First-principles data

Q: What does rev-vdW-DF2 give for Hf(cyclo[CCHCHCHCH])(N(CH3)2)3 adsorbed on Si-terminated HfSi(210) (axes b < c < a) (remark: an adsorbate's ring lies on the surface, and has nearly left its metal)?
A: The length of the longest Hf-N bond within the adsorbed species is 2.26 Å, the length of the longest C-N bond within the adsorbed species is 1.49 Å, the d(Hf–C) in the adsorbate is 2.35 Å and the longest C-C bond length in the adsorbate is 1.46 Å.